DFT results

Cr1 Ir1 O8 Sc2 (space group Cmmm) / MS-B86bl / net magnetic moment 0.25 μB/atom
Al2 Ir3 Mn1 (space group P3̄m1), 90° spin spiral / PBEsol / net magnetic moment 0.00 μB/atom
MgVF6 (space group R-3) / PBEsol / net magnetic moment 0.12 μB/atom
C14H22CuN4 (space group P-1) / optB88-vdW+U / net magnetic moment 0.02 μB/atom